formula & system & method & remark & result \\
\hline
perovskite SrTiO3 with 2 Ba for Sr in 8 formula units & one quasi-random cell, stress-free, space group Cm & r2SCAN+rVV10 & not checked against measurements & mean bond length of Ba 2.814 Å; shortest bond of Ba 2.778 Å; effective coordination number of Ba 12.0; largest displacement of Ba from its ideal site 0.05 Å; mean bond length of Sr 2.757 Å; shortest bond of Sr 2.674 Å \\
BaCeO3 perovskite & fully relaxed, space group Pnma & r2SCAN+rVV10 & not checked against measurements & mean bond length of Ba 2.862 Å; shortest bond of Ba 2.677 Å; effective coordination number of Ba 7.7; largest displacement of Ba from its ideal site 0.15 Å; mean bond length of Ce 2.249 Å; shortest bond of Ce 2.245 Å \\